DFT results

Zr3Cu (Pm-3m), uniaxial [111] strain of -1%
functional: r²SCAN
density of states within about 0.2 eV of the Fermi level: 1.216 states/eV per atom
mean Fermi velocity: 2.826 10⁵ m/s
energy relative to the unstrained cell: 0.395 meV/atom
uniaxial stress, positive in tension: -0.657 GPa

Mn2SSe (P-6m2), uniaxial [1-100] strain of +1%
functional: GGA-PBE
net magnetic moment: 0.0 μB per atom

HfZr2CN2 (C2/m), +0.5% biaxial strain in the (001) plane
functional: PET-OMat-S (machine-learned potential)
energy relative to the unstrained cell: 0.846 meV/atom
mean in-plane stress, positive in tension: 2.206 GPa

RuIrNiCu (Pmm2), uniaxial [100] strain of -0.5%
functional: GGA-PBE
remark: doubtful
uniaxial stress, positive in tension: -1.798 GPa

Ti7NbC4 (R3m), (10-10) biaxial strain, ε = +2.4%
functional: PET-MAD-S 1.6 (machine-learned potential)
volume: 14 Å³ per atom

Sr2HfNbO6 (P4/mmm), in the Ba2HfNbO6 lattice
functional: SevenNet-0 (machine-learned potential)
elastic constant C44: 52.27 GPa

GeSi3O8 (Immm), +0.75% biaxial strain in the (001) plane
functional: GGA-PBEsol
longest distance from Si to its first shell of neighbours: 1.864 Å
strain normal to the (001) plane: -0.223 %

Li2TaSbO6 (R3)
functional: vdW-DF-C09
volume: 11 Å³ per atom